DFT results

Task: estimate the HSE result for a rhodium-for-cobalt substitution (site 2 of 4) in rhombohedral ScHf2NbCo8 in R3m (substitution level 1/24).
Answer: N(E) within ~0.4 eV of EF 0.795 states/eV per atom